Simulation summary

When monoclinic La6Se5 (C2/m, No. 12) is calculated with HSE06, the calculated band gap Eg is 0.0 eV.